Calculated properties

Task: estimate the r²SCAN+U result for yttrium chromate(V) (space group I41/a).
Answer: electron eff. mass (ab plane) 1.7 m_e and me* along c 6.7 m_e

Q: What does r2SCAN give for La2O2(O2) (space group Amm2)?
A: The electron effective mass along the a axis is 0.41 m_e, the me*[010] is 1.2 m_e and the me* along c is 1.8 m_e.

Task: estimate the r²SCAN+rVV10 result for ZrBr2Cl2 (space group P2/c).
Answer: electron effective mass at 3° from the c axis 2.5 m_e, CB effective mass me* at 3° from the a* direction 6.4 m_e and me*[010] 6.5 m_e

Task: estimate the r²SCAN+rVV10 result for Ba2SrIn2As4 (space group C2/m).
Answer: me*[010] 0.13 m_e, electron effective mass along a direction 17° from the reciprocal axis c* 0.50 m_e and electron effective mass at 17° from the a axis 1.4 m_e

Q: What does r²SCAN+U+rVV10 give for RbScVBr6 (space group P-31c)?
A: The electron eff. mass (ab plane) is 22 m_e.

Task: estimate the r²SCAN+rVV10 result for FrH2Cl3 (space group C2/c).
Answer: electron effective mass at 10° from the a axis 0.36 m_e, me*[010] 0.38 m_e and electron effective mass along a direction 10° from the reciprocal axis c* 0.42 m_e

Task: estimate the r²SCAN+U result for K3V(PO4)2 (space group P-3m1).
Answer: electron eff. mass (ab plane) 3.3 m_e

Q: What does r2SCAN give for Bi2TiO5 (space group Cmcm)?
A: The me* along c is 0.29 m_e, the electron effective mass along the a axis is 1.4 m_e and the me*[010] is 2.5 m_e.

Task: estimate the r2SCAN result for Na4SrF6 (space group R-3c).
Answer: electron eff. mass (ab plane) 0.66 m_e and me* along c 0.67 m_e

Q: What does r2SCAN give for KSrAsO4 (space group P212121)?
A: The electron effective mass along the a axis is 0.45 m_e, the me* along c is 0.47 m_e and the me*[010] is 0.49 m_e.

Task: estimate the r²SCAN+rVV10 result for C11H14ClN3O (space group P21).
Answer: electron effective mass along the a axis 1.2 m_e and me*[010] 1.5 m_e

Q: What does r²SCAN+rVV10 give for C14H11LiO4 (space group P-1)?
A: The CB effective mass me* at 32° from the a* direction is 1.7 m_e, the electron effective mass along a direction 17° from [1−1−1] is 1.8 m_e and the electron effective mass along a direction 16° from [01−1] is 6.8 m_e.